DFT results

Crystal, Space group, Case, Method, H − H(Pmma) [meV atom⁻¹]
ordered Sn0.5Ge0.5, P6_3mc, pressurized to 6 GPa, PBEsol, -18.20